DFT results

1. hexagonal Ni5Pr(10-11) surface (P6/mmm, No. 191), terminated by half a plane of Ni over Ni and PrNi2: r²SCAN (remark: 4f moments left out) moment within spheres of topmost atoms (Ni) 0.71 μB
2. rhombohedral KS2Yb(0001) surface (R-3m, No. 166), terminated by half a plane of K over S: r²SCAN moment within spheres of topmost atoms (Yb) 0.75 μB